When the reaction SiH(NMe2)3 → SiH(NMe2)2* + NMe2* (SiH(NMe2)3 = tris(dimethylamino)silane) at a full inhibitor layer of butanethiol (bound by BuSH → C4H9S* + ½ H2; 6.1 per nm²) on clean W(110) surface (in-plane cell area 1.48 nm², pressure of the gas 10 Pa) is calculated with transition-state theory on r²SCAN+rVV10 (remark: not checked against measurements; from a constrained structure, not a true saddle; with estimated vibrations), the log10 of the frequency factor for reaction of the adsorbed molecule in s⁻¹ at 250 °C is 10.3 and the log10(k/s⁻¹) from the adsorbed state at 250 °C is -80.8.